Computed values

| compound | symmetry | theory | result |
|---|---|---|---|
| BaSr2Sb2 | P-3m1 | GGA-PBE | density 4.29 g/cm3; ΔE vs. competing phases -8 meV atom⁻¹; cohesive energy 3.15 eV per atom |
| CsB3Br3 | Fm-3m | GGA-PBE | calculated minimum direct band gap 2.79 eV |